Crystal  Space group  Case  Method  Remark  Result
Ni3Si  Pm-3m  Co on Si's site, rich limits set by the pure elements or spontaneous vacancies, ignoring other compounds  PBEsol on r2SCAN geometries  not checked against measurements  defect formation energy of dissolved Co, Ni-rich chemical potentials, bulk Co reference 0.65 eV; defect formation energy of dissolved Co, Si-rich chemical potentials, bulk Co reference 2.77 eV
ferroelectric orthorhombic hafnium oxide  -  defect pair of a substitutional Sc impurity at the Hf site and a substitutional Al impurity at the Hf site, charge -1, spin 1/2, about C1 symmetry, nucleus: O with 1 Al at 1.99 Å and 2 Hf at 2.05 to 2.17 Å, 2.32 Å from the atom with the most spin  HSE06 hybrid DFT  this charge is never the stable one; the electron may be partly the host's own  ¹⁷O Fermi contact term -43.0 MHz; anisotropic ¹⁷O hyperfine coupling constant b (A∥ = a + 2b) -31.8 MHz; nuclear quadrupole coupling constant of ¹⁷O -2.15 MHz; asymmetry of the EFG tensor 0.47; net unpaired spin inside the atomic Voronoi polyhedron 0.188 electrons; s-orbital spin population in the atom's PAW sphere 0.007 electrons
near-interface O interstitial at Al2O3 on Al0.25Ga0.75N(0001)  -  0.9 Å into the amorphous Al2O3 from interface 1, the Ga face, (0001), of Al0.25Ga0.75N against Al2O3, bonded to 3 Al at charge +1, bonded to 3 Al at charge -2  HSE06 hybrid DFT  one site in one model; the defect moves or rebonds away from this site; its depth differs with its charge; this method missed its lab check  effective Hubbard correlation energy U of the defect at charge 0 1.31 eV
monoclinic ZrO2  P21/c  Ga on Zr's site, charge +2, spin 3/2, about C1 symmetry, nucleus: O with 1 Ga at 1.92 Å and 3 Zr at 2.22 to 2.47 Å, 3.25 Å from the atom with the most spin  r2SCAN on HSE06 geometries  a lower, rearranged state exists; in a test radical the isotropic part was over 25% off the all-electron value  ¹⁷O Fermi contact term -3.39 MHz; anisotropic ¹⁷O hyperfine coupling constant b (A∥ = a + 2b) -3.20 MHz
low-cristobalite SiO2 (101) facet terminated by single silanols at 4.9/nm²  -  Ga atom (in C12H31GaN3; bonded to 3 N, and to O of the surface) of reacted Ga(NEt2)3 (turned into C12H31GaN3 (with H from the slab, on O)), adsorption density 0.61 nm⁻²  r2SCAN on r2SCAN+rVV10 geometries  other products may be lower  Bader charge on Ga in the ground state 1.73 e; net Bader charge of the core-ionized gallium atom, core-hole charge included 2.07 e; change in adsorbate Bader electron population from the ground state to the core-hole state (overestimates electron transfer) 0.16
In-Ga-Zn oxide (amorphous, 1:4:1 metal atomic ratio)  -  Zn atom (bonded to 5 O at 1.91 to 2.22 Å), quenched, defect-free, sample ID 5  r2SCAN with semicore states  such values missed their lab check; a learned potential made the glass  C_Q(⁶⁷Zn) -15.1 MHz
a-InGaZnO4 model prepared by cooling at 3 K/ps  -  In atom (neighbours O at 2.08, 2.12, 2.13, 2.15, 2.22 and 2.25 Å; nearest metal Ga at 2.93 Å; 6.33 Å from the defect) at an O vacancy holding one H (charge 0; as H on metal; the missing O was bonded to 1 In and 2 Ga; nearest metals Ga at 1.8 Å, Ga at 2.2 Å, In at 2.4 Å, In at 3.2 Å and In at 3.7 Å)  HSE06 on r2SCAN geometries  not checked against measurements; a learned potential made the glass; it may ionize in a larger cell; this method's Ga and In couplings were 30 to 70% too small in two measured radicals; the isotropic part lacks core polarization; this form is never the stable one in HSE06  isotropic hyperfine interaction with the indium-115 nucleus 135 MHz; smallest-magnitude eigenvalue of the In-115 hyperfine matrix 133 MHz; A_mid(¹¹⁵In) (hyperfine principal value of intermediate magnitude) 134 MHz; principal ¹¹⁵In hyperfine coupling constant of greatest magnitude 138 MHz
V_O–F complex near the a-Al2O3/bixbyite In2O3(001) interface  -  0.0 Å into the a-Al2O3 from interface 2  r2SCAN meta-GGA  one site in one model; includes a wider rearrangement of the stack; a lower structure may be missing; not checked against measurements  binding energy (positive if bound) relative to interstitial F 5.2 Å into the amorphous Al2O3 (Fermi level at the VBM of bixbyite In2O3) 2.55 eV; binding energy (positive if bound) relative to interstitial F 5.2 Å into the amorphous Al2O3 (Fermi level at mid-gap of bixbyite In2O3) 2.55 eV; binding energy (positive if bound) relative to interstitial F 5.2 Å into the amorphous Al2O3 (Fermi level at the CBM of bixbyite In2O3) 2.55 eV